Computed values

| formula | symmetry | system | measured | functional | remark | result |
|---|---|---|---|---|---|---|
| ordered Sn1.5Si1.5C | No. 156 | - | - | PBEsol | without LO-TO splitting | highest optical phonon frequency at Γ 804 1/cm |
| Rh2ZnIn | P4/mmm | +2% biaxial strain in the (110) plane | - | PBEsol | - | DOS within ~0.2 eV of EF 0.337 states/eV per atom; average Fermi velocity 5.912 10⁵ m/s; E(ε) − E(0) 11.45 meV per atom; mean in-plane stress (negative in compression) 5.959 GPa |
| Al2Hf2O7 | No. 12 | - | - | HSE06+BSE | - | refractive index at 589 nm including excitonic effects 2.017 |
| CaRh3InGe | No. 187 | - | - | r2SCAN | - | product of resistivity and electron mean free path along the c direction 5.556 10⁻¹⁶ Ω m² |
| Co3NiMn4 | No. 229 | - | - | MS0 | - | calculated bandgap energy 0.00 eV |
| Hg2Zn3SeTe4 | No. 160 | - | - | PET-OMAD-S+D3(BJ) (machine-learned potential) | - | lowest Γ-point phonon frequency excluding acoustic modes (imaginary reported as negative) 13.95 1/cm |
| MgS | F-43m | - | MgS (B1, Fm-3m): refractive index 2.271 (at 589 nm); MgS (rock salt, Fm-3m): electronic permittivity 5.1 | PBEsol | - | relative permittivity εr (electronic contribution, averaged over directions) 4.119; long-wavelength refractive index n∞ averaged over polarisation directions 2.029; birefringence n∥ − n⊥ relative to the optic axis 0.000 |
| Na2LaScSeS3 | No. 6 | -1% biaxial strain in the (010) plane | - | PET-OMat-S (machine-learned potential) | - | volume 23.6 Å³/atom |
| BaYCu2Ge2 | No. 164 | - | - | PET-OMat-S (machine-learned potential) | - | volume 22.5 Å³/atom |
| AlGeP | P3m1 | - | - | PET-MAD-S 1.6 (machine-learned potential) | - | elastic tensor component C44 37.87 GPa; Poisson's ratio (Hill) 0.256; theoretical Vickers hardness (Hv, empirical model) 6.567 GPa; aggregate compressional wave velocity VP 6.266 km/s; isotropic aggregate VS 3.587 km/s; Debye characteristic temperature from elastic data 427.5 K |
| BaIn2H2 | No. 164 | - | - | PET-OMAD-S (machine-learned potential) | - | volume 20.1 Å³/atom |
| Mg2Y3Ag | No. 123 | - | - | r2SCAN | - | formation energy per atom -0.19 eV per atom |
| In3GaAl3Sb7 | No. 160 | - | - | PBE0-1/3+SOC | - | calculated minimum direct energy gap 1.458 eV |
| Cs2KNaOI2 | No. 71 | -1.2% biaxial strain in the (001) plane | - | r2SCAN | without LO-TO splitting | highest optical phonon frequency at Γ 268 1/cm |
| RuO2 | P42/mnm | +3% biaxial strain in the (110) plane | - | r2SCAN | - | (110) out-of-plane strain -1.368 % |
| V2GaC | No. 166 | - | - | PBEsol | - | B0 181 GPa |
| Ta2NbTi3C3 | No. 156 | - | - | LDA | - | DOS within ~0.2 eV of EF 0.991 states/eV per atom |
| Heusler TaCo2Al | - | -2.25% biaxial strain in the (001) plane | - | SevenNet-0 (machine-learned potential) | without LO-TO splitting | highest optical phonon frequency at Γ 236 1/cm |
| Rb2PdCdHgCl8 | No. 8 | - | - | PET-OMat-S (machine-learned potential) | - | formation energy per atom -1.30 eV per atom |
| Sc2InAlN4 | P2/m | - | - | r2SCAN | - | a-axis length 5.373 angstrom; lattice parameter b 3.164 angstrom; c 5.479 angstrom; density 5.445 g/cm^3; avg. NN distance rNN 2.183 angstrom; β (conventional cell) 109.6 ° |
| BaAgGe3 | No. 107 | - | - | PBEsol | without LO-TO splitting | highest optical phonon frequency at Γ 202 1/cm |
| InAl2Te3 | No. 12 | - | - | HSE06+D3(BJ) | without LO-TO splitting | highest optical phonon frequency at Γ 433 1/cm |
| Ga5AlN6 | No. 65 | +1% biaxial strain in the (001) plane | - | r2SCAN | - | total (electronic + ionic) dielectric constant 51.4 |
| KBiSTe | No. 160 | - | - | vdW-DF3-opt2 | - | volume 31.3 Å³/atom |
| Sc2InYN4 | No. 12 | - | - | r2SCAN | - | lowest Γ-point phonon frequency excluding acoustic modes (imaginary reported as negative) 121.8 1/cm; orientation-averaged phonon thermal conductivity at 300 K 9.745 W m⁻¹ K⁻¹; average κL at 300 K (isotopically pure) 9.750 W m⁻¹ K⁻¹ |
| lithium stannate (Li2SnO3) | No. 15 | - | - | LDA | - | formation energy per atom -2.08 eV per atom |
| RhCu5 | No. 65 | +1.8% shear strain between [100] and [001] | - | r2SCAN | - | DOS within ~0.2 eV of EF 0.437 states/eV per atom; E(ε) − E(0) 1.072 meV per atom; σ_shear 1.579 GPa |
| Co2AlSi | No. 123 | - | - | HSE06 | - | magnetic moment per atom 0.35 Bohr magnetons per atom |
| Rh2AgCu3 | No. 123 | - | - | HSE06 | doubtful | volume 13.7 Å³/atom |
| Ga4B2As3Sb3 | P3m1 | +1% biaxial strain in the (0001) plane | - | rSCAN | - | volume 23.1 Å³/atom |
| NbSi4C2Ge3 | Imm2 | - | - | MACE-MPA-0 (machine-learned potential) | - | B0 90 GPa |
| In2GaAl3Sb6 | No. 115 | - | - | PBEsol | without LO-TO splitting | highest optical phonon frequency at Γ 320 1/cm |